compound; system; theory; backward pull on the Cl atom 16.68 fs into the trajectory [eV/Å]; backward pull on the Cl atom 39.2 fs into the trajectory [eV/Å]; backward pull on the Cl atom 68.08 fs into the trajectory [eV/Å]; backward pull on the Cl atom 99.98 fs into the trajectory [eV/Å]; backward pull on the Cl atom 129.4 fs into the trajectory [eV/Å]; backward pull on the Cl atom 162.96 fs into the trajectory [eV/Å]
Cl/Si(100)-(2×1) (two Cl per dimer, one on each atom); recoil ejection of Cl from the surface, kick 50° from the outward normal at a random open azimuth to the Cl atom, which has 1 Cl-Si bond to the surface and is outermost, 1.18 nm² cell at 0 K, one trajectory after a recoil of 5.899 eV; r2SCAN molecular dynamics; 2.24; 0.79; -0.01; 0.04; 0.01; 0.05